{"formula": "pristine (001) facet of C54-type TiSi₂", "case": "surface Ti atom (bonded to H and 8 Si, and to B of the adsorbate; level with the adsorbate-free surface's top heavy atom) beside intact adsorbed BH3, coverage 0.64 per nm²", "xc": "RPBE ΔSCF on r2SCAN+rVV10 geometries", "remark": "its lab check passed, but had no case like this; the thin slab distorts; the surface is metastable, as it has a lower form; its calibration, in a metal, may not carry over; a bond of the surface opens", "Ti 2p3/2 core-level binding energy (CLBE, Fermi-level reference, aligned to one measured peak) [eV]": 453.97}
{"formula": "As1 In4 P3", "sg": "P4̄3m, no. 215", "case": "Kᵢ, an ordered alloy", "xc": "HSE06 + a hydrogenic model with r2SCAN's band mass", "remark": "a lower state may be missing; this method missed its lab check", "charge-state transition level (0/+1) referenced to the VBM [eV]": 1.15, "charge-state transition level (0/+1) under the CBM [eV]": 0.00}
{"formula": "bixbyite In₂O₃", "sg": "Ia3̄, no. 206", "case": "Cd_In, C2-symmetric In site, charge -1, no free-carrier scattering, 1e20 defects/cm³", "xc": "HSE06 (partly with r2SCAN force constants) + T-matrix and Boltzmann transport", "remark": "the same calculation in r2SCAN missed its lab check on dopants that give free carriers; the defect's scattering is probably a little low", "κ_lat at 300 K with boundary scattering (L = 20 nm) [W m-1 K-1]": 3.67, "κ_lat at 300 K with boundary scattering (L = 100 nm) [W m-1 K-1]": 6.02, "κ_lat at 300 K with boundary scattering (L = 1000 nm) [W m-1 K-1]": 9.97}
{"formula": "SiHI₃(ads) on HfSi(210) (Si-term., b < c < a)", "xc": "detailed balance with unit sticking on r2SCAN+rVV10//rev-vdW-DF2", "remark": "the same calculation in rev-vdW-DF2 missed its lab check on binding energies; an adsorbate has partly split; some starts fell apart, so it may be short-lived", "log10 of the desorption rate constant in s⁻¹ at 200 °C": -9.0, "log10 of the desorption rate constant in s⁻¹ at 300 °C": -4.5, "log10 of the desorption rate constant in s⁻¹ at 400 °C": -1.4}
{"formula": "NH/TiN(111) (1 ML, bulk-continuation N sites)", "case": "C atom (bonded to 2 H, C and Al; one of 3 alike) of intact adsorbed AlEt3, coverage 1.08 per nm²", "xc": "RPBE ΔSCF on r2SCAN+rVV10 geometries", "remark": "not checked against measurements; an idealized termination; the hole is probably overscreened in this small cell", "core-level C 1s binding-energy shift (relative to C bonded to 2 H, C and Al in gaseous AlEt3, after adding the adsorbate-free surface's work function) [eV]": -3.16}
{"formula": "HfZrO4", "sg": "Pc", "case": "Ga on Hf's site next to Ti on Hf's site, polar orthorhombic phase, Hf and Zr in alternate (001) planes, charge -1", "xc": "DFT-r2SCAN", "remark": "such values missed their lab check", "initial-state O 1s core-level shift (CLS, binding-energy scale) from pristine bulk for one atom in the shell 2.8 Å from the defect center, higher in value of the shell's 2 site classes [eV]": -0.07, "initial-state O 1s core-level shift ΔE_B with respect to the perfect crystal for the atom at 3.1 Å from the defect centre [eV]": -0.37, "initial-state O 1s core-level shift ΔE_B with respect to the perfect crystal for the atom at 3.2 Å from the defect centre [eV]": -0.08, "initial-state O 1s core-level binding-energy shift relative to the perfect crystal (single atom 3.7 Å from the defect center, lower value of the 2 inequivalent sites at that distance) [eV]": -0.14, "initial-state O 1s core-level shift (CLS, binding-energy scale) from pristine bulk for one atom in the shell 3.7 Å from the defect center, higher in value of the shell's 2 site classes [eV]": -0.08, "initial-state O 1s core-level binding-energy shift relative to the perfect crystal (single atom 3.9 Å from the defect center, lower value of the 2 inequivalent sites at that distance) [eV]": -0.23}
{"formula": "interstitial H in amorphous In-Mg-O with an In/Mg atomic ratio of 5/1", "case": "mean over sites", "xc": "HSE06 (relaxed in HSE06)", "remark": "a learned potential made the glass; not checked against measurements; leaves out levels buried in the valence band, so may be too shallow; some of its traps are shallow in r2SCAN, and may ionise in a larger cell", "occupied Kohn-Sham defect eigenvalue with respect to the CBM at charge -1, OH group beside two trapped electrons [eV]": -0.80}
{"formula": "In_3/θ-TaN(0001) with 1 ML NH occupying the next N sites", "case": "unreacted with the surface", "xc": "RPBE", "remark": "the same calculation in r2SCAN+rVV10 missed its lab check; an idealized termination", "heaped or upright form energy, taken relative to the flat-lying form [eV]": -0.10}
{"formula": "amorphous In-Ga-Zn oxide (In:Ga:Zn = 10:1:1)", "case": "O atom (neighbours Zn at 1.96 Å (which has 4 O), In at 2.15 Å (5 O), In at 2.27 Å (6 O), In at 2.33 Å (6 O); 2.14 Å from the defect) at an O vacancy (charge +2; the missing O was bonded to 2 In and 2 Zn; nearest metals Zn at 2.2 Å, In at 2.3 Å, In at 2.5 Å, Zn at 2.5 Å and In at 3.4 Å), 1 eV broadening, energy scale calibrated to ZnO's measured peak", "xc": "r2SCAN with half a core hole", "remark": "such values missed their lab check; a learned potential made the glass", "photon energy of the 5th of 5 absorption maxima at the oxygen K edge [eV]": 544.4}
{"formula": "decomposition of surface-bound cyclo[CH(SiI)CHCHCHCH] to surface cyclopentadienyl and surface SiI on CoSi₂(110) terminated by both Co and Si", "xc": "harmonic transition-state theory on RPBE//rev-vdW-DF2", "base-10 logarithm of the forward reaction rate constant in s⁻¹ at 200 °C": 8.4, "base-10 logarithm of the forward reaction rate constant in s⁻¹ at 300 °C": 9.4, "base-10 logarithm of the forward reaction rate constant in s⁻¹ at 400 °C": 10.1, "log10 of the reverse rate coefficient in s⁻¹ per surface site at 300 °C, for unit coverages of the reacting species": 3.6}
{"formula": "diffusion of N on interstitial sites along the (111) twin boundary in NiSi of MnP type", "xc": "DFT-r2SCAN", "remark": "not checked against measurements", "E_segr vs the same defect in bulk NiSi (<0 = bound) [eV]": -1.10}
{"formula": "amorphous indium gallium zinc oxide with an atomic ratio of In:Ga:Zn = 2:1:3", "case": "metal with a share of the trapped electrons at an O vacancy (charge 0)", "xc": "r2SCAN ΔSCF", "remark": "not checked against measurements; a learned potential made the glass; some sites may ionize in a larger cell; some sites include a lasting rearrangement of the glass", "In 3d BE shift vs. the defect-free film's In mean (average of the 5 sites with 5 O as bonded neighbors) [eV]": -0.53, "Zn 2p ⟨ΔE_b⟩ over 7 Zn sites (zero at the mean Zn binding energy of the film without defects) [eV]": 0.13, "lowest Zn 2p binding energy shift among 7 Zn sites with respect to the Zn average in the defect-free film [eV]": -0.13, "Zn 2p chemical shift with respect to the average Zn 2p binding energy in the defect-free film, highest of 7 sites where that atom is zinc [eV]": 0.61, "1σ spread of the Zn 2p core-level binding-energy shift over 7 sites where that atom is Zn [eV]": 0.23}
{"formula": "hafnon (HfSiO₄)", "case": "Si_Hf–N_O pair, in its lowest form at each charge", "xc": "DFT-HSE06", "remark": "not checked against measurements", "lowest eigenvalue of the elastic dipole tensor in charge state +1, with the Fermi level at the VBM (positive for lattice expansion) [eV]": -17.9, "second-largest principal value of the elastic dipole tensor P_ij at q = +1 with the Fermi level at the valence band edge (positive sign for expansion) [eV]": -14.9, "elastic dipole tensor, max. principal value (q = +1, E_F at VBM, > 0 for expansion) [eV]": 0.0}
{"formula": "wurtzite AlN", "sg": "P6₃mc, no. 186", "case": "Hᵢ–Ti_Al pair, net spin 0 μB at charge +2 and 1 μB at charge +1, in a metastable form at charge +2", "xc": "DD-r2SCAN", "remark": "one charge is never the lowest (negative U); the pair isn't bound at some charges; such barriers missed their lab check, and real ones can be far lower", "Marcus barrier for electron capture in charge state +2 [eV]": 2.05, "classical hole-capture energy barrier from the crossing of the configuration-coordinate curves, initial charge +1 [eV]": 1.13, "non-radiative hole-capture barrier by Marcus theory, starting from charge state +1 [eV]": 0.95}
{"formula": "Mo diffusion along the Rh(111)/N-terminated TiN(111) coincidence interface", "case": "matched at 16:13 surface cells, rotated by 13.9°, TiN strained by -0.4% and -0.4%", "xc": "DFT-PBEsol", "remark": "the same calculation in r2SCAN missed its lab check; an idealized interface", "energy of substitutional Mo above the most favourable Mo configuration there [eV]": 0.00, "substitutional molybdenum–rhodium vacancy pair energy relative to the most stable molybdenum state there [eV]": 0.69}
{"formula": "Al(N(CH₃)₂)Br₂(ads) on Al-terminated ZrAl₃(110) in the D0₂₃ structure", "xc": "detailed balance with unit sticking on r2SCAN+rVV10//rev-vdW-DF2", "remark": "the same calculation in rev-vdW-DF2 missed its lab check on binding energies", "log10 of the desorption rate constant in s⁻¹ at 200 °C": -11.7, "log10 of the desorption rate constant in s⁻¹ at 300 °C": -6.5, "log10 of the desorption rate constant in s⁻¹ at 400 °C": -2.9}
{"formula": "C2H5 adsorbed on Ru(0001) precovered with 4.9 I per nm²", "case": "1.02 nm² cell", "xc": "optB88-vdW//rev-vdW-DF2", "remark": "the same calculation in rev-vdW-DF2 missed its lab check on clean surfaces", "ΔE_f [CH₄(g)/H₂(g) reference] [eV]": 1.40, "adsorption energy penalty vs. the clean surface (positive = weaker binding) [eV]": 0.57}
{"formula": "a-Ga₂O₃", "case": "Ga atom (bonded to 4 O; 3.25 Å from the defect) at interstitial H (charge +1; as a hydroxyl; nearest metals Ga at 2.4 Å, Ga at 2.7 Å, Ga at 3.1 Å, Ga at 3.3 Å and Ga at 3.3 Å)", "xc": "DFT-r2SCAN", "remark": "not checked against measurements; a learned potential made the glass; without the cell's charged background, about 0.2 eV higher per unit of positive charge; with the core hole its sign may differ", "initial-state ΔBE(Ga 1s) vs. the Ga mean in the defect-free film [eV]": -0.10, "Ga 1s binding energy shift without final-state effects, relative to the same atom in the absence of the defect [eV]": 0.13}
{"formula": "fluorinated wurtzite ZnO (101̄0) surface with an F coverage of 11.9 nm⁻²", "case": "ligand transfer F* + SiBr(CH3)3 → Br* + SiF(CH3)3, which hands Br to a top Zn atom (originally bonded to 4 F and 1 O), 1.34 nm² cell", "xc": "r2SCAN+rVV10", "remark": "not checked against measurements; the surface is metastable, as it has a lower form", "energy of the lowest-energy bound state located relative to the separated reactants [eV]": -2.02, "ΔE_r from the lowest-energy bound state found to the separated products [eV]": 0.83}
{"formula": "Pb-doped ZnO (P63mc, 2.78% of Zn sites substituted, 1.2×10²¹ cm⁻³)", "case": "periodic array of neutral dopants, at the undoped r2SCAN lattice, no spin-orbit coupling", "xc": "HSE06 on r2SCAN geometries", "remark": "not checked against measurements", "dopant-induced VB edge shift (host-core reference) [eV]": 0.009, "VBM spectral weight [%]": 93, "Pb-projected weight of the valence-band edge [%]": 0.1}
{"formula": "wurtzite GaN", "case": "Nᵢ–B_Ga pair, charge 0, Cs symmetry, local vibrational mode: the 6th highest of 10, mostly of atoms other than the defect's N and B, in a phonon gap", "xc": "DFT-r2SCAN", "modal KE fraction (N neighbor, 1.36 Å from defect N)": 0.41, "kinetic energy distribution (KED) fraction for the more strongly contributing of 2 N atoms located 1.64 Å from the defect B": 0.14, "KE(N)/KE(mode) for N at 1.64 Å from defect B (lower ratio of 2 such atoms)": 0.14, "kinetic energy distribution (KED) fraction for the B atom in the defect": 0.08}
{"formula": "reaction Ir(EtCp)(chd)* + O* → Ir(EtCp)* + cyclo[CH(O)CHCH2CH2CHCH]* on Ir(111) precovered with 5.0 O per nm²", "case": "1.61 nm² cell, chd: 1,3-cyclohexadiene", "xc": "optB88-vdW//rev-vdW-DF2", "remark": "the same calculation in rev-vdW-DF2 missed its lab check on clean surfaces' barriers; an adsorbed state may be short-lived; the barrier may be too high, as the path starts above the reactants' lowest state; a lower path, on which other bonds change too, may exist; the barrier may be too low, as DFT didn't follow the whole path; the path may rise further; only an estimate, as no saddle converged", "transition-state energy relative to the separately adsorbed reactants [eV]": 2.40}
{"formula": "zincblende GaAs", "sg": "F4̄3m, no. 216", "case": "Moᵢ, net spin 1 μB at charge +1 and 0 μB at charge 0", "xc": "DD-r2SCAN", "remark": "such values missed their lab check", "emission FWHM at 0 K for electron capture in charge state +1 [eV]": 0.12, "emission FWHM at 0 K for hole capture in charge state 0 [eV]": 0.12}
{"formula": "amorphous indium gallium zinc oxide with an atomic ratio of In:Ga:Zn = 2:3:1", "case": "O atom (bonded to 2 In and 2 Ga; to 1 In and 2 Ga without the defect; 3.08 Å from the defect) at interstitial H (charge -1; as a hydroxyl; nearest metals In at 2.6 Å, In at 2.7 Å, In at 2.7 Å, In at 2.8 Å and In at 2.9 Å)", "xc": "DFT-r2SCAN", "remark": "such values missed their lab check; a learned potential made the glass; it may ionize in a larger cell; metals trap two of the electrons, and in HSE06 such forms are almost never as stable as charge +1; includes a lasting rearrangement of the glass", "¹⁷O QCC (C_Q) [MHz]": 3.27, "electric-field-gradient (EFG) asymmetry η": 0.71}